First-principles data

BN (boron nitride) (space group F-43m), magnesium atom occupying a boron lattice site, charge +1, spin 1, about C3v symmetry, nucleus: B with 4 N at 1.51 to 1.58 Å, 1.51 Å from the atom with the most spin, mean of 3 alike by HSE (remark: probably depends on the cell's size) -> ¹¹B quadrupolar coupling constant C_Q -0.29 MHz, asymmetry parameter η 0.33, Voronoi spin population of the atom -0.005 electrons, site-projected net spin of s character (PAW sphere) -0.003 electrons, atomic p spin population ρ_p (PAW sphere) -0.006 electrons
wurtzite-structured Zn0.67Mg0.33O(0001) thin film with nitrogen-terminated MoN(0001) top and bottom electrodes shorted together, 8 cation planes thick, ordered alloy with zigzag chains of the rarer cation, NiAs-type MoN strained to fit the film, abrupt single-domain model, at the interface that the polarization points away from by r2SCAN+rVV10 (remark: not checked against measurements; an electrode reconstructed) -> interfacial O–N contact density (O in the film, N in the electrode) 3.7 per nm², min. contact length (film O to electrode N) 1.38 Å, average O–N contact length (O in the film, N in the electrode) 1.38 Å, interfacial Zn–N contact density (Zn in the film, N in the electrode) 3.7 per nm², min. contact length (film Zn to electrode N) 2.26 Å, average Zn–N contact length (Zn in the film, N in the electrode) 2.26 Å
the reaction Ir(EtCp)(cod)* + O* → Ir(cyclo[CCH2CH2CHCHCH2CH2CH])(EtCp)* + OH* on Ir(111) precovered with 5.0 O per nm², 1.61 nm² cell, cod: 1,5-cyclooctadiene by harmonic transition-state theory on RPBE//rev-vdW-DF2 (remark: a lower path, on which other bonds change too, may exist; only an estimate, as no saddle converged; may be too fast, as any rise to the separated fragments isn't counted) -> log10 k_fwd (s⁻¹ per site, unit coverages) at 200 °C -4.1, log10 k_fwd (s⁻¹ per site, unit coverages) at 300 °C -1.2, log10 k_fwd (s⁻¹ per site, unit coverages) at 400 °C 0.9
bare Cu(111), one impact of a neutral 25 eV Cl atom, incident along the normal, aimed at a point 0.1 Å from the highest Cu atom, on a line that passes 0.10 Å from Cu at the top and 1.36 Å from Cu 2.1 Å below the top, slab at 0 K, at the moment of the greatest force on the projectile by RPBE on r2SCAN geometries (remark: not checked against measurements; one trajectory, not a mean) -> potential energy referenced to the undisturbed surface and a distant projectile 16.79 eV
Ru (elemental ruthenium) (space group P63/mmc), randomly distributed substitutional I on Ru sites, c = 3.1/100 per lattice site by GGA-PBEsol -> shortest I–I distance 3.00 Å, shortest I–Ru distance 2.54 Å, shortest Ru–Ru distance 2.53 Å
the aqueous cleavage of the Si-O bond of Si(OSiH3)2(OH)-OH (a cluster model of SiO2) by H2PO4⁻, 3 further explicit waters, etchant at 1 mol/L, associative path by ωB97M-V/C-PCM//B3LYP-D4 (remark: this method missed its lab check) -> relative Gibbs energy of the post-reaction complex (25 °C, separated reactants as zero) 5.0 kJ mol⁻¹
solid Lu(C9H19N2)(C5Me5)2 (C9H19N2 has SMILES CCC(=NC(C)C)[N-]C(C)C), P21/c molecular solid, 4 f.u. in each primitive cell, hypothetical packing borrowed from the analogous yttrium compound by PBE0-D4//rev-vdW-DF2 (remark: the same calculation in rev-vdW-DF2 missed its lab check on differences between like compounds) -> static-lattice sublimation energy 121.0 kJ mol⁻¹, heat of sublimation at 298 K (approximated as static energy − 2RT) 116.1 kJ mol⁻¹, D4 London dispersion contribution to the sublimation energy (no vibrations) 143.0 kJ mol⁻¹
slab of Pca2_1 Hf0.5Zr0.5O2(001) in contact on both sides with the (001) surface of short-circuited rhodium electrodes, 8-cation-layer film, cation-ordered, fcc Rh electrodes strained to the film's lattice, monodomain, sharp interfaces, polarization referenced to the cubic fluorite phase by PBEsol on r2SCAN+rVV10 geometries (remark: not checked against measurements; the electrode is strained by up to 6.2%; an electrode reconstructed) -> internal electric field along the film normal (positive along the polarization) 3.7 MV/cm
amorphous oxide with a metal composition of In:Ga:Zn = 3:1:1, Ga atom (bonded to 5 O; to 4 O without the defect; 3.36 Å from the defect) at interstitial H (charge +1; as a hydroxyl; nearest metals Zn at 2.3 Å, In at 2.6 Å, In at 2.6 Å, In at 2.6 Å and In at 3.0 Å) by r²SCAN (remark: not checked against measurements; a learned potential made the glass; the structure isn't a minimum in HSE06; includes a lasting rearrangement of the glass; without the cell's charged background, about 0.2 eV higher per unit of positive charge; with the core hole its sign may differ) -> initial-state Ga 1s binding energy relative to the average for gallium in the defect-free film -0.19 eV, initial-state Ga 1s core-level binding energy shift relative to the same atom in the defect-free structure -0.06 eV
α-cristobalite SiO2(101) slab with 4.9 single Si–OH groups per square nanometer of surface, reaction O-H* + O-AlMe(OiPr)* → (O)2Al(OiPr)* + CH4 (later ligand exchange; following O-H* + AlMe2(OiPr) → O-AlMe(OiPr)* + CH4; the grafted Al is bonded to one O and one OH of the surface), calculated in a cell of 1.63 square nanometers by transition-state theory on HSE06-D3(BJ)//r2SCAN+rVV10 with a ωB97M-V cluster correction (remark: r2SCAN+rVV10 missed its lab check on barriers) -> log10 of the first-order rate constant for barrier crossing in 1/s at 100 °C 1.4, log10 of the first-order rate constant for barrier crossing in 1/s at 200 °C 3.8, log10 of the first-order rate constant for barrier crossing in 1/s at 300 °C 5.3, log10 of the first-order rate constant for barrier crossing in 1/s at 400 °C 6.4
Si vacancy near the HfO2/Si(001) interface, 4.6 Å into the Si from interface 2, the lower (001) face of Si against HfO2, at a site bonded to 4 Si by TASK (remark: one site in one model; a nearby site is lower; a lower state of another sort isn't counted; the defect moves or rebonds away from this site; not converged with the cell's size; the same calculation in HSE06 missed its lab check) -> effective correlation energy U_eff at charge state 0 1.41 eV, effective correlation energy U_eff at charge state -1 0.09 eV
elementary step SiH2OCH3(ad) → CH3O(ad) + SiH2(ad) on HfSi(210) terminated by Si atoms (axis order b < c < a) by harmonic transition-state theory on optB88-vdW//rev-vdW-DF2 (remark: the same calculation in rev-vdW-DF2 missed its lab check on barriers) -> decadic logarithm of the forward rate coefficient in s⁻¹ at 200 °C 8.8, decadic logarithm of the forward rate coefficient in s⁻¹ at 300 °C 9.7, decadic logarithm of the forward rate coefficient in s⁻¹ at 400 °C 10.3, 300 °C reverse rate constant per site at unit coverages, log10(k/s⁻¹) 7.0
gas-phase dissociative electron attachment e⁻ + Pd(NH2)(acac) → Pd(acac)⁻ + NH2, acac: acetylacetonato by r2SCAN-D4//ωB97X-D3(BJ) (remark: not checked against measurements) -> E_th (thermochemical, 0 K) 1.74 eV
amorphous oxide with a metal composition of In:Ga:Zn = 4:1:1, H atom (of a hydroxyl; nearest O at 0.984 and 1.89 Å; its O has In at 2.14 Å (which has 5 O), Zn at 2.21 Å (4 O), In at 2.27 Å (6 O)) at interstitial H (charge -1; as a hydroxyl; nearest metals In at 2.4 Å, Ga at 2.5 Å, In at 2.5 Å, In at 2.6 Å and Zn at 2.7 Å) by HSE06 on r2SCAN geometries (remark: such values missed their lab check, which had only other elements; a learned potential made the glass; it may ionize in a larger cell; metals trap two of the electrons, and in HSE06 such forms are almost never as stable as charge +1; includes a lasting rearrangement of the glass) -> nuclear quadrupole coupling constant C_Q of ²H 0.234 MHz, electric field gradient asymmetry parameter 0.06
ordered Hf0.5Zr0.5O2 (space group Pc), rhodium atom occupying a hafnium lattice site, M_tot = 1 μ_B at q = -4, M_tot = 0 μ_B at q = -5, metastable state at q = -5 by r2SCAN + one-dimensional multiphonon theory with HSE06 coupling (remark: it has rearranged away from the named sites; one charge is never the lowest (negative U); the repulsion is overstated; such values missed their lab check badly, and real capture can be far faster) -> electron capture cross-section σ_n at 300 K via direct multiphonon emission, defect charge q = -4 before capture 3e-24 cm²
tetragonal P4mm PbZr0.5Ti0.5O3(001) ferroelectric capacitor with Au(001) electrodes under short-circuit boundary conditions, 16 cation planes thick, ending in (Zr,Ti)O2 below and PbO above, ordered alloy, fcc Au strained to fit the film, abrupt single-domain model, polarized toward the top interface by HSE06 band edges on the r2SCAN+rVV10 line-up (remark: this method missed its lab check; sensitive to the k-mesh) -> n-type SBH (polarization away from the interface) 2.28 eV, φ_Bn at the interface where P points from the film into the electrode 1.18 eV, hole Schottky barrier height with polarization pointing away from the interface 1.27 eV, hole barrier Φ_h at the interface with positive bound polarization charge 2.37 eV